ferroelectric o-phase (Pca21) Hf$_{0.5}$Zr$_{0.5}$O$_2$ (001) layer between two grounded Mo (110) contacts, 8 cation planes thick, ordered alloy, bcc Mo strained to fit the film, abrupt single-domain model, polarization counted from cubic fluorite, with Nb in place of all the outermost cations and 1/2 O added for each outermost cation at its top interface, polarized toward the top interface, planes counted from the interface that the polarization points away from | r2SCAN+rVV10 (remark: not checked against measurements) | density of states at the Fermi level in cation plane 7: 0.013 per eV per cation | density of states at the Fermi level in cation plane 8: 0.36 per eV per cation
cubic Y$_2$O$_3$, substitutional arsenic impurity at the yttrium site, Wyckoff site 8a, coordination number 6 with O ligands, mean distance 2.28 Å, optimal growth conditions for this dopant, elemental-referenced chemical potentials 0 eV (As) and -6.08 eV (Y) | r2SCAN with HSE06 band edges (remark: not checked against measurements) | formation energy with Fermi level at valence band top (charge +2): -3.34 eV | formation energy with Fermi level at valence band top (charge +1): -0.33 eV | formation energy with Fermi level at valence band top (charge 0): 1.62 eV | formation energy with Fermi level at valence band top (charge -1): 6.43 eV | formation energy with Fermi level at valence band top (charge -2): 10.38 eV | formation energy with Fermi level in mid gap: 1.62 eV
bare TiN(100) slab, Mo(C6H6)2 adsorbed on a full inhibitor layer of aniline (bound by aniline → C6H6N* + ½ H2; 4.5 per nm²), less one molecule per cell,, supercell area of 1.78 nm² | r2SCAN+rVV10 | shortest distance from the molecule's C to the surface's Ti: 2.79 Å | height of the precursor's Mo above the undisturbed layer's top heavy atom: -1.2 Å | net Bader charge of the adsorbed molecule: 0.09 e
clean (10-10) face of GaN in which one scandium atom occupies the nearest like surface site sharing no bond with the reaction site, reaction NH3(g) → NH2* + H* (dissociative adsorption; NH2 goes to the Ga atom and H to the N atom) at two bonded surface atoms (bare Ga and bare N), surface supercell of 1.32 nm² | rev-vdW-DF2//r2SCAN+rVV10 (remark: not checked against measurements) | reaction energy (from the separated reactants to the product): -2.62 eV
HF$_2$⁻-mediated Si–O bond scission in the SiO$_2$ model cluster Si(OH)F$_2$-OSiH$_3$ in water, 3 additional explicit H₂O, etchant at 1 mol L⁻¹, alternative pathway (associative) rather than the lowest found | r2SCAN-D4/SMD//B3LYP-D4 (remark: this method missed its lab check) | Gibbs energy barrier at 25 °C (largest rise from the reactants or any minimum reached first): 32.2 kJ/mol
a-In–Ga–Zn–O with cation ratio In:Ga:Zn = 3:1:1, Ga atom (neighbours O at 1.85, 1.87, 1.89, 2.05 and 2.06 Å; nearest metal Zn at 2.90 Å), quenched sample no. 3, free of defects | LAK ΔSCF on r2SCAN geometries (remark: not checked against measurements; a learned potential made the glass) | core-level Ga 2p binding-energy shift (relative to its element's mean in the defect-free film): 0.08 eV
low-density a-InGaZnO$_4$ (ρ = 4.75 g/cm³), In atom (bonded to 5 O; 3.41 Å from the defect) at an O vacancy holding one H (charge +1; as H on metal; the missing O was bonded to 2 Ga and 1 Zn; nearest metals Zn at 2.0 Å, Ga at 2.5 Å, Ga at 3.3 Å, In at 3.6 Å and In at 3.7 Å) | LAK on r2SCAN geometries (remark: such values missed their lab check, which had only other elements; a learned potential made the glass; includes a lasting rearrangement of the glass) | quadrupole coupling C_Q of ¹¹⁵In: 251 MHz
stack of two identically oriented 1H-WS$_2$ monolayers with no lateral offset, +2% in-plane biaxial strain, sites labeled bottom to top, uppercase for anions and lowercase for cations | optB86b-vdW (remark: not checked against measurements; sensitive to the choice of valence shells) | energy relative to AbA BcB stacking: 70.99 meV per unit cell | interlayer spacing between the facing atomic planes: 3.654 Å
gas-phase reaction SiF3(OtBu) → SiF3(OH) + Me2C=CH2 | CCSD(T)//PBE0-D3(BJ) (remark: not checked against measurements) | reaction enthalpy at 298 K: 62.2 kJ/mol
Ti(CH$_3$)Cl$_3$(a) + H(a) → TiCl$_3$(a) + CH$_4$(a) on C54 TiSi$_2$(111) (Si-terminated) | rev-vdW-DF2 (remark: this method missed its lab check) | activation barrier from the separately adsorbed reactants: 0.86 eV
Pca2₁ HfO$_2$ with 3.12% Ca on cation sites, compensated by vacancies on 1.56% of O sites, (111)-oriented film at +3% epitaxial strain, biaxial, one Hf$_{31}$CaO$_{63}$ special quasirandom structure, uniform switching through the Pbcm phase, oxygen ions passing through the cation planes | r2SCAN+rVV10 (remark: not checked against measurements) | switching barrier: 173.9 meV per formula unit | energy of the reversed state relative to the start, with the dopants left in place: -3.4 meV per formula unit | spontaneous polarization (half the charge switched along c): 74.9 μC/cm² | spontaneous polarization (normal to the film): 42.1 μC/cm²
amorphous In-Ga oxide (In:Ga = 1:1), O atom (bonded to 3 Ga; 3.24 Å from the defect) at an O vacancy holding one H (charge -1; as H on metal; the missing O was bonded to 3 In and 1 Ga; nearest metals Ga at 1.7 Å, In at 1.8 Å, In at 2.5 Å, Ga at 3.6 Å and Ga at 3.7 Å) | r2SCAN (remark: not checked against measurements; a learned potential made the glass; metals trap two of the electrons, and in HSE06 such forms are almost never as stable as charge +1; without the cell's charged background, about 0.2 eV higher per unit of positive charge; with the core hole its sign may differ) | initial-state O 1s binding-energy shift (relative to its element's mean in the defect-free film): -0.19 eV | initial-state O 1s binding-energy shift (relative to the same atom without the defect): -0.24 eV
gaseous ReO, name: rhenium monoxide | CCSD(T)//ωB97X-D3(BJ) (remark: not checked against measurements; a ground state's spin is unsure; lacks the spin-orbit correction) | adiabatic ionization energy: 8.38 eV | vertical electron affinity: 1.49 eV | adiabatic electron affinity: 1.65 eV
the aqueous cleavage of the Si-N bond of Si(NH2)F2-N(SiH3)2 (a cluster model of silicon nitride) by HF with H3O⁺, 3 further explicit waters, etchant at 1 mol/L, its parts already together, associative path | r2SCAN-D4/SMD//B3LYP-D4 (remark: this method missed its lab check) | Gibbs energy of the third intermediate relative to the separated reactants (adduct, 25 °C): -81.0 kJ/mol | Gibbs energy of the fourth transition state relative to the separated reactants (H transfer, 25 °C): -66.5 kJ/mol | Gibbs energy of the fourth intermediate relative to the separated reactants (adduct, 25 °C): -75.4 kJ/mol | Gibbs energy of the fifth transition state relative to the separated reactants (Si-N breaks, 25 °C): -50.9 kJ/mol | Gibbs energy of the product complex relative to the separated reactants (25 °C): -77.2 kJ/mol
wurtzite AlN with Lu on 16.7% of the cation sites, (0001) film at -2% biaxial strain, one quasi-random Al40Lu8N48 cell | r2SCAN (remark: the same calculation in r2SCAN+rVV10 missed its lab check) | optical permittivity perpendicular to c: 4.60 | optical permittivity along c: 4.79
methylated amorphous SiO2 (a model of SiOCH), with 2.8 Si-CH3 and 1.4 OH per nm², reaction O-H* + Ru(EtCp)(dmpd) → O-Ru(EtCp)* + Hdmpd (Ru(EtCp)(dmpd) = (2,4-dimethylpentadienyl)(ethylcyclopentadienyl)ruthenium), 1.45 nm² cell | HSE06-D3(BJ)//r2SCAN+rVV10 (remark: r2SCAN+rVV10 missed its lab check on barriers; one patch of a glass that a learned potential made; the saddle may be that of another motion; the slab may have a lower form) | activation barrier (from the adsorbed state): 1.37 eV | transition-state energy (relative to the separated reactants): 0.33 eV
hydroxylated (-111) face of monoclinic-phase ZrO$_2$ bearing 4.5 bridging OH groups per square nanometer, surface O atom (bonded to H and 2 Zr; donating an H bond to O; 0.3 Å below the adsorbate-free surface's top heavy atom) beside intact adsorbed HCOOH, surface coverage 0.75 nm⁻² | r2SCAN ΔSCF on r2SCAN+rVV10 geometries (remark: its lab check passed, but had no case like this; at best metastable, as a reacted form is lower; a bond of the surface opens) | core-level O 1s binding energy (from the vacuum level of the adsorbate-free surface, calibrated to one measured line): 535.36 eV | core-level O 1s binding-energy shift (relative to the substrate's own line): 0.70 eV | initial-state part of the O 1s shift (relative to the substrate's own line): -0.15 eV | final-state (screening) part of the O 1s shift (relative to the substrate's own line): 0.85 eV
Cu$_2$YSi$_2$ in I4/mmm, tetragonal | r2SCAN | lattice constant a: 3.9634 Å | lattice constant c: 9.9124 Å
a-SiN:H with 20 at.% H (Si$_{44}$N$_{62}$H$_{26}$ model), one H2 molecule, lowest-energy site in one cell, centered 2.26 Å from the nearest atom of the pristine glass, shortest H–H contact 2.25 Å | rev-vdW-DF2 on r2SCAN+rVV10 geometries (remark: not checked against measurements; the glass is a bond-switching model) | solution energy (from the free gas, negative if bound): -0.17 eV
Al(acac)* → Al* + acac* on the Mo(110) surface, acac: acetylacetonate | harmonic transition-state theory on RPBE//rev-vdW-DF2 (remark: DFT didn't follow the whole path) | log10 of the forward rate constant in s⁻¹ (200 °C): 7.0 | log10 of the forward rate constant in s⁻¹ (300 °C): 8.2 | log10 of the forward rate constant in s⁻¹ (400 °C): 9.0 | log10 of the backward rate constant in s⁻¹ (300 °C, per site at unit coverages): 7.7
gas-phase reaction SnMe3(dmp) → SnMe3 + dmp, dmp: 3-dimethylaminopropyl | ωB97M-V//PBE0-D3(BJ) (remark: not checked against measurements) | bond dissociation enthalpy at 298 K: 288.6 kJ/mol | Gibbs energy of reaction at 298 K and 1 bar: 226 kJ/mol | Gibbs energy of reaction at 500 K and 1 bar: 183 kJ/mol | Gibbs energy of reaction at 700 K and 1 bar: 140 kJ/mol
bixbyite In$_2$O$_3$ in Ia-3, cubic, substitutional copper impurity at the indium site, S6-symmetric In site, neutral, 2 unpaired electrons, 1e20 defects/cm³, 300 K, relaxation-time approximation | HSE06 (partly with r2SCAN force constants) + T-matrix and Boltzmann transport (remark: the same calculation in r2SCAN missed its lab check; leaves out scattering by the defect's spin or reorientation) | phonon frequency (below which 50% of the heat is carried): 1.5 THz | phonon mean free path (below which 50% of the heat is carried): 120 nm
Cu(hfac)2 adsorbed on Al-terminated θ-CuAl2(001) precovered with 3.8 C2H5 per nm², 1.83 nm² cell, hfac: hexafluoroacetylacetonate | r2SCAN+rVV10//rev-vdW-DF2 (remark: the same calculation in rev-vdW-DF2 missed its lab check on clean surfaces; the surface itself rearranges) | adsorption energy (negative if bound): -5.02 eV
YPdPb in P-62m, r2SCAN structure | r2SCAN + Boltzmann transport with a constant relaxation time (remark: this method missed its lab check on Hall coefficients for a constant mean free path; so anisotropic that a polycrystal's value can lie far from the mean) | ordinary weak-field Hall coefficient at 295 K (negative if electron-like) (field along a): -0.244 ×10⁻¹⁰ m³/C | ordinary weak-field Hall coefficient at 295 K (negative if electron-like) (field along c): 26.6 ×10⁻¹⁰ m³/C | ordinary weak-field Hall coefficient at 295 K (negative if electron-like) (averaged over directions): 8.69 ×10⁻¹⁰ m³/C